Computed values

compound; case; theory; remark; result
AlN(10-10) with 1 ML of NH2 on Al and 1 ML of H on N (1 ML = one per top-layer atom of that element); "C atom (in C4H10Al; bonded to 2 H, C and Al; one of 2 alike) of the adsorbed product of the step N-H* + AlEt3 → N-AlEt2* + C2H6, at a coverage of 1.08/nm²"; r²SCAN ΔSCF on r²SCAN+rVV10 geometries; "not checked against measurements; the product may have lower forms"; "core-level C 1s binding-energy shift (relative to C bonded to 2 H, C and Al in gaseous AlEt3) -1.62 eV; initial-state part of the C 1s shift (relative to C bonded to 2 H, C and Al in gaseous AlEt3) -0.42 eV; final-state (screening) part of the C 1s shift (relative to C bonded to 2 H, C and Al in gaseous AlEt3) -1.20 eV"
clean Cu(111); "reaction [C4H9S]* + Si2Cl6 → Cl* + [C4H9S]Si(SiCl3)Cl2 at a full inhibitor layer of butanethiol (bound by BuSH → C4H9S* + ½ H2; 6.1 per nm²), cell footprint 1.48 nm², gas pressure set to 10 Pa"; transition-state theory on optB88-vdW//r²SCAN+rVV10; "not checked against measurements; a surface atom is drawn up, over an unknown barrier; an inhibitor lifts off the surface, over an unknown barrier; from a constrained structure, not a true saddle; the final products' energy is unknown; with estimated vibrations"; "log10 of the net rate per site in s⁻¹, ignoring competing reactions (250 °C) -21.9; log10 of the net rate per site in s⁻¹, ignoring competing reactions (400 °C) -17.0; log10 of the net rate per site in s⁻¹, ignoring competing reactions (550 °C) -13.9"
Sr3Ti2O7:La,Sc (RP structure, 1 La_Sr and 1 Sc_Ti per 2 f.u.); lowest arrangement found, stress-free, space group P1, the ideal Ruddlesden-Popper cell's axes a ≤ b, single domain at 0 K and fixed strain; DFT-PBEsol; "the same calculation in r2SCAN+rVV10 missed its lab check; the cell is polar, so this may be a frozen ferroelectric's response"; "lowest principal static permittivity 24.9; middle principal static permittivity 55.0; highest principal static permittivity 99.4"
OH-terminated amorphous Al2O3 (7.2 OH nm⁻²); "reaction [C4H9O3P]H* + Mo(NtBu)2(NMe2)2 → [C4H9O3P]Mo(NtBu)2(NMe2)* + HNMe2 (Mo(NtBu)2(NMe2)2 = bis(tert-butylimido)bis(dimethylamido)molybdenum) at a full inhibitor layer of butylphosphonic acid (bound by BuPO3H2 + OH* → PC4H10O3* + H2O; 5.4 per nm²), cell footprint 1.11 nm², gas pressure set to 10 Pa"; transition-state theory on optB88-vdW//r²SCAN+rVV10; "not checked against measurements; crowded by its periodic images; one patch of a glass that a learned potential made; the reference layer relaxed to a lower form; the slab has a lower form; with estimated vibrations"; "Arrhenius activation energy of the reaction from the adsorbed state (250 °C) 1.08 eV; log10 of the rate constant of the reaction from the adsorbed state in s⁻¹ (250 °C) 2.1"
reaction 3 Rh(acac)(CO)2(g) + 4 SiH3N(CH3)2(g) → Rh3Si4(s) + 4 CH3NCH2(g) + 3 CH3CCH(g) + 3 CH2CO(g) + 6 CO(g) + 13/2 H2(g) + 3 H2O(g); acac: acetylacetonate; CCSD(T) with measured sublimation enthalpies and rev-vdW-DF2's formation energy of the solid; -; reaction enthalpy at 298 K 9.31 eV
oxygen vacancy near the interface between a HfO2/SiO2 stack and Si0.75Ge0.25(001) strained to the silicon lattice; 0.7 Å into the amorphous SiO2 from interface 1, the upper (001) face of Si0.75Ge0.25 against SiO2, total charge 0, reaction: Si-Si + H2 → Si-H + H-Si; DFT-HSE06; "one path at one site in one model; the reactants have a lower arrangement; not checked against measurements"; energy of the initial state relative to the neutral site alone and H2 in the gas 0.47 eV
bare Cu(111) versus amorphous Ta2O5 with 4.7 OH per nm²; "initial uptake of HfCl4 after the inhibitor (dimethylamino)trimethylsilane (100 Pa; a full layer wherever it stays), precursor at 10 Pa"; transition-state theory on r²SCAN+rVV10 (no better than guessing on published processes); "this method missed its lab check on sticking probabilities; first steps on ideal surfaces, not a film's selectivity; one patch of a glass that a learned potential made; the limits are for a further step that takes 1 s or no time; the slab has a lower form; this approach missed its lab check on selectivity"; "lower limit of log10 of the uptake rate on Cu(111) over that on Ta2O5 (150 °C) 26.7; upper limit of log10 of the uptake rate on Cu(111) over that on Ta2O5 (150 °C) 29.7"
splitting of surface-bound RuO into adsorbed ruthenium and oxygen atoms on Ru(10-15); -; optB88-vdW//rev-vdW-DF2; this method puts whole depositions too far uphill; reaction energy (each species adsorbed separately) -0.04 eV